| crystal | symmetry | system | theory | remark | result |
|---|---|---|---|---|---|
| Ba₂Ca₄TiO₈ | I4/mmm | - | GGA-PBEsol | doubtful | hole eff. mass (directional harmonic avg.) 0.794 mₑ |
| CaMgC₂N₄ | R3̄m | - | mBEEF | - | hole eff. mass (directional harmonic avg.) 1.205 mₑ |
| C4H12F4O2Se2Sn2 | P-1 | +1.2% uniaxial strain along [100] | HSE06+D3 | doubtful: the cell may not be fully relaxed | hole eff. mass (directional harmonic avg.) 2.322 mₑ; energy difference ΔE with respect to the unstrained lattice -0.109 meV atom⁻¹; longitudinal stress in uniaxial tension (+) or compression (−) 0.135 GPa |
| NiAs-type BaO | P6₃/mmc | -3% (101̄0) biaxial strain | AM05 | doubtful | hole eff. mass (directional harmonic avg.) 0.775 mₑ |